Relaxed structures from a DFT study of Se on Pt's site at the top of the slip by 1/6[11-2] on (111) in Pt (Fm-3m)

They can include metastable forms and reference structures, such as a clean host or a free molecule. Learned potentials proposed many of the starting structures, and made any amorphous part.

A guest at one site (Pt119Se), relaxed in r2SCAN with the slip held:
120
Lattice="8.3613 -4.8274 0 0 9.6548 0 -0.1672 1.5126 22.8473" pbc="T T T"
Pt 5.576 -1.615 1.088
Pt 1.393 0.809 1.096
Pt 4.199 0.796 1.07
Pt 6.974 0.802 1.087
Pt 0 3.215 1.096
Pt 2.788 3.217 1.094
Pt 5.572 3.213 1.088
Pt 4.174 5.631 1.088
Pt 6.951 5.623 1.073
Pt 1.393 5.651 1.069
Pt -0.003 8.052 1.086
Pt 2.788 8.053 1.085
Pt 4.179 -0.805 3.359
Pt 6.978 -0.815 3.364
Pt 0.014 1.617 3.373
Pt 2.779 1.613 3.361
Pt 5.568 1.604 3.357
Pt 1.393 4.019 3.35
Pt 4.171 4.015 3.366
Pt 6.969 4.026 3.36
Pt -0.001 6.437 3.357
Pt 2.784 6.437 3.355
Pt 5.581 6.432 3.36
Pt 1.391 8.867 3.361
Pt 6.964 -2.434 5.622
Pt 2.789 -0.019 5.618
Pt 5.574 -0.018 5.629
Pt 4.174 2.388 5.627
Pt 6.956 2.399 5.631
Pt -0.008 4.83 5.624
Pt 2.775 4.829 5.629
Pt 5.567 4.812 5.633
Pt 1.387 7.243 5.626
Pt 4.175 7.22 5.631
Pt -0.009 9.644 5.617
Se 1.463 2.55 6.086
Pt 5.561 -1.618 7.903
Pt 1.397 0.771 7.907
Pt 4.18 0.79 7.906
Pt 6.951 0.808 7.911
Pt -0.041 3.247 7.946
Pt 5.588 3.213 7.91
Pt 1.387 5.648 7.917
Pt 4.191 5.639 7.914
Pt 6.971 5.626 7.896
Pt -0.006 8.038 7.9
Pt 2.785 8.034 7.904
Pt 2.84 3.25 7.988
Pt 4.167 -0.809 10.213
Pt 6.942 -0.801 10.223
Pt 0.008 1.609 10.217
Pt 2.787 1.605 10.232
Pt 5.564 1.612 10.219
Pt 1.391 4.028 10.243
Pt 4.214 4.042 10.233
Pt 6.981 4.025 10.211
Pt -0.01 6.428 10.219
Pt 2.787 6.43 10.22
Pt 5.586 6.443 10.213
Pt 1.388 8.834 10.212
Pt 1.226 0.704 12.549
Pt 6.797 5.536 12.55
Pt 5.403 -1.705 12.556
Pt 8.19 -1.706 12.553
Pt 4.016 0.707 12.556
Pt 6.802 0.716 12.561
Pt 2.62 3.118 12.563
Pt 5.41 3.121 12.563
Pt 8.195 3.123 12.555
Pt 1.225 5.536 12.563
Pt 4.011 5.537 12.564
Pt 2.624 7.946 12.558
Pt 8.195 -3.315 14.847
Pt 1.227 8.755 14.849
Pt 4.017 -0.902 14.852
Pt 6.804 -0.901 14.853
Pt 2.619 1.511 14.851
Pt 5.406 1.511 14.856
Pt 8.195 1.515 14.857
Pt 1.225 3.927 14.856
Pt 4.01 3.926 14.858
Pt 6.799 3.927 14.851
Pt 2.618 6.341 14.859
Pt 5.408 6.339 14.853
Pt 6.802 -2.511 17.115
Pt 2.62 -0.097 17.114
Pt 5.408 -0.098 17.117
Pt 8.193 -0.095 17.123
Pt 1.227 2.317 17.12
Pt 4.012 2.316 17.118
Pt 6.799 2.317 17.118
Pt 2.62 4.732 17.125
Pt 5.407 4.73 17.117
Pt 8.194 4.731 17.112
Pt 1.226 7.146 17.119
Pt 4.015 7.143 17.118
Pt 5.409 -1.705 19.385
Pt 8.195 -1.705 19.388
Pt 1.226 0.707 19.386
Pt 4.011 0.708 19.383
Pt 6.798 0.708 19.389
Pt 2.619 3.122 19.389
Pt 5.406 3.123 19.385
Pt 8.193 3.121 19.384
Pt 1.226 5.534 19.391
Pt 4.016 5.536 19.39
Pt 6.803 5.536 19.383
Pt 2.621 7.948 19.384
Pt 8.193 -3.312 21.66
Pt 4.013 -0.901 21.656
Pt 6.802 -0.903 21.661
Pt 2.621 1.515 21.66
Pt 5.414 1.509 21.652
Pt 8.197 1.511 21.66
Pt 1.226 3.925 21.669
Pt 4.012 3.925 21.66
Pt 6.801 3.927 21.657
Pt 2.617 6.339 21.66
Pt 5.4 6.337 21.653
Pt 1.226 8.761 21.651

A guest at one site (Pt119Se), relaxed in r2SCAN with the slip held:
120
Lattice="8.3613 -4.8274 0 0 9.6548 0 -0.1672 1.5126 22.8473" pbc="T T T"
Pt 5.577 -1.603 1.092
Pt 1.394 0.804 1.073
Pt 4.169 0.812 1.106
Pt 6.963 0.802 1.095
Pt 0.01 3.215 1.097
Pt 2.788 3.213 1.088
Pt 5.56 3.207 1.096
Pt 1.4 5.633 1.088
Pt 4.183 5.632 1.091
Pt 6.969 5.626 1.085
Pt -0.001 8.043 1.089
Pt 2.793 8.059 1.093
Pt 4.208 -0.805 3.354
Pt 6.988 -0.805 3.374
Pt 0.006 1.592 3.366
Pt 5.585 1.602 3.355
Pt 1.424 4.036 3.363
Pt 4.203 4.035 3.355
Pt 6.973 4.008 3.364
Pt 0.022 6.428 3.37
Pt 2.81 6.446 3.366
Pt 5.608 6.436 3.369
Pt 1.402 8.833 3.357
Se 2.576 1.641 3.749
Pt 5.575 0.005 5.634
Pt 4.198 2.428 5.635
Pt 6.969 2.404 5.64
Pt 2.802 4.838 5.648
Pt 5.582 4.827 5.646
Pt 1.399 7.23 5.65
Pt 4.196 7.242 5.641
Pt 6.96 -2.411 5.659
Pt 2.785 -0.031 5.658
Pt 1.35 2.439 5.727
Pt 0 4.838 5.656
Pt -0.01 9.636 5.655
Pt 5.571 -1.602 7.924
Pt 1.387 0.793 7.944
Pt 4.179 0.809 7.918
Pt 6.963 0.804 7.924
Pt -0.013 3.227 7.946
Pt 2.796 3.227 7.938
Pt 5.581 3.221 7.921
Pt 1.399 5.629 7.927
Pt 4.187 5.638 7.921
Pt 6.968 5.63 7.926
Pt -0.002 8.034 7.922
Pt 2.789 8.037 7.921
Pt 4.17 -0.812 10.218
Pt 6.935 -0.793 10.241
Pt 0 1.622 10.231
Pt 2.791 1.613 10.223
Pt 5.576 1.622 10.22
Pt 1.379 4.019 10.233
Pt 4.194 4.018 10.223
Pt 6.995 4.035 10.228
Pt 0 6.435 10.225
Pt 2.785 6.409 10.231
Pt 5.573 6.432 10.223
Pt 1.409 8.845 10.222
Pt 5.407 -1.706 12.558
Pt 8.195 -1.706 12.565
Pt 1.227 0.707 12.556
Pt 4.017 0.706 12.554
Pt 6.802 0.714 12.565
Pt 2.621 3.119 12.561
Pt 5.405 3.122 12.562
Pt 8.193 3.125 12.558
Pt 1.226 5.535 12.565
Pt 4.012 5.532 12.563
Pt 6.798 5.537 12.56
Pt 2.62 7.947 12.557
Pt 8.196 -3.317 14.855
Pt 4.015 -0.902 14.851
Pt 6.802 -0.902 14.856
Pt 2.62 1.511 14.857
Pt 5.405 1.512 14.856
Pt 8.193 1.514 14.858
Pt 1.226 3.928 14.861
Pt 4.012 3.928 14.86
Pt 6.799 3.926 14.856
Pt 2.62 6.342 14.857
Pt 5.409 6.34 14.856
Pt 1.227 8.753 14.852
Pt 6.802 -2.51 17.119
Pt 2.621 -0.097 17.119
Pt 5.405 -0.097 17.119
Pt 8.193 -0.096 17.125
Pt 1.228 2.318 17.122
Pt 4.013 2.318 17.122
Pt 6.798 2.318 17.121
Pt 2.62 4.731 17.124
Pt 5.407 4.731 17.124
Pt 8.196 4.73 17.118
Pt 1.225 7.144 17.119
Pt 4.015 7.144 17.118
Pt 5.407 -1.706 19.388
Pt 8.195 -1.708 19.39
Pt 1.226 0.711 19.389
Pt 4.015 0.711 19.391
Pt 6.807 0.704 19.386
Pt 2.62 3.122 19.397
Pt 5.405 3.119 19.394
Pt 8.194 3.122 19.389
Pt 1.228 5.536 19.391
Pt 4.011 5.534 19.392
Pt 6.794 5.53 19.383
Pt 2.62 7.958 19.382
Pt 8.177 -3.325 21.645
Pt 2.619 6.36 21.647
Pt 4.019 -0.897 21.664
Pt 6.805 -0.906 21.666
Pt 2.624 1.515 21.67
Pt 5.423 1.503 21.652
Pt 8.199 1.516 21.666
Pt 1.226 3.929 21.668
Pt 4.01 3.922 21.674
Pt 6.796 3.921 21.666
Pt 5.399 6.336 21.664
Pt 1.226 8.762 21.663

A guest at one site (Pt119Se), relaxed in r2SCAN with the slip held:
120
Lattice="8.3613 -4.8274 0 0 9.6548 0 -0.1672 1.5126 22.8473" pbc="T T T"
Pt 5.574 -1.638 1.087
Pt 4.191 0.765 1.075
Pt 6.973 0.77 1.087
Pt -0.005 3.217 1.081
Pt 2.797 3.213 1.079
Pt 5.577 3.188 1.085
Pt 1.397 5.629 1.08
Pt 4.181 5.599 1.087
Pt 6.962 5.591 1.076
Pt 0.001 8.021 1.075
Pt 2.789 8.025 1.076
Se 1.37 1.067 1.439
Pt 8.328 -3.201 3.421
Pt 4.174 -0.814 3.358
Pt 6.956 -0.8 3.377
Pt 2.816 1.624 3.409
Pt 5.58 1.6 3.365
Pt 1.396 4.046 3.382
Pt 4.193 4.026 3.374
Pt 6.974 4.01 3.359
Pt 0 6.435 3.366
Pt 2.791 6.437 3.365
Pt 5.568 6.428 3.368
Pt 1.393 8.83 3.352
Pt 5.564 -0.001 5.646
Pt 6.965 2.411 5.643
Pt 2.793 4.832 5.649
Pt 5.584 4.826 5.646
Pt 1.394 7.232 5.647
Pt 4.183 7.241 5.645
Pt 6.961 -2.408 5.658
Pt 2.783 -0.006 5.651
Pt 1.394 2.425 5.672
Pt 4.187 2.419 5.652
Pt -0.004 4.831 5.65
Pt 0.003 9.646 5.654
Pt 5.558 -1.601 7.925
Pt 1.393 0.805 7.923
Pt 4.18 0.811 7.916
Pt 6.966 0.803 7.914
Pt -0.009 3.218 7.924
Pt 2.797 3.218 7.922
Pt 5.59 3.225 7.922
Pt 1.394 5.619 7.919
Pt 4.183 5.631 7.914
Pt 6.967 5.638 7.918
Pt 0.005 8.04 7.913
Pt 2.782 8.042 7.914
Pt 4.173 -0.801 10.218
Pt 6.964 -0.807 10.215
Pt 0 1.61 10.221
Pt 2.788 1.611 10.219
Pt 5.577 1.609 10.211
Pt 1.395 4.02 10.218
Pt 4.185 4.022 10.212
Pt 6.975 4.024 10.216
Pt 0.002 6.434 10.209
Pt 2.785 6.435 10.209
Pt 5.572 6.436 10.212
Pt 1.393 8.853 10.215
Pt 5.411 -1.707 12.547
Pt 4.015 0.707 12.55
Pt 6.802 0.71 12.545
Pt 5.403 3.121 12.546
Pt 8.192 3.122 12.545
Pt 1.227 5.539 12.548
Pt 4.013 5.535 12.544
Pt 6.799 5.534 12.548
Pt 2.624 7.949 12.545
Pt 8.195 -1.704 12.553
Pt 1.226 0.706 12.556
Pt 2.617 3.122 12.554
Pt 8.194 -3.315 14.848
Pt 4.012 -0.901 14.843
Pt 6.8 -0.9 14.846
Pt 2.62 1.512 14.848
Pt 5.406 1.515 14.843
Pt 8.193 1.512 14.841
Pt 1.226 3.925 14.847
Pt 4.014 3.926 14.846
Pt 6.802 3.927 14.842
Pt 2.621 6.338 14.842
Pt 5.408 6.341 14.842
Pt 1.227 8.752 14.845
Pt 6.801 -2.513 17.111
Pt 2.62 -0.093 17.113
Pt 5.414 -0.101 17.104
Pt 8.196 -0.097 17.108
Pt 1.226 2.317 17.117
Pt 4.013 2.314 17.111
Pt 6.802 2.317 17.107
Pt 2.617 4.73 17.109
Pt 5.4 4.726 17.104
Pt 8.194 4.734 17.113
Pt 4.012 7.144 17.107
Pt 1.226 7.155 17.101
Pt 5.405 -1.713 19.381
Pt 8.191 -1.708 19.383
Pt 1.227 0.715 19.392
Pt 4.029 0.699 19.368
Pt 6.806 0.705 19.38
Pt 2.623 3.119 19.384
Pt 5.408 3.115 19.381
Pt 8.194 3.131 19.38
Pt 4.008 5.532 19.38
Pt 6.785 5.527 19.367
Pt 1.226 5.555 19.36
Pt 2.62 7.957 19.381
Pt 8.195 1.517 21.646
Pt 1.226 3.927 21.628
Pt 2.62 6.343 21.648
Pt 8.202 -3.312 21.662
Pt 4.01 -0.899 21.658
Pt 6.806 -0.912 21.657
Pt 2.611 1.517 21.666
Pt 5.403 1.506 21.652
Pt 4.007 3.914 21.657
Pt 6.803 3.927 21.657
Pt 5.41 6.333 21.652
Pt 1.227 8.773 21.661
